Ru(acac)3 on the bare copper (111) surface (coverage 0.67 × 10¹⁴ cm⁻², molecular state) was studied in vdW-DF2, where its shortest O-Cu bond length between adsorbate and surface equals 2.14 Å.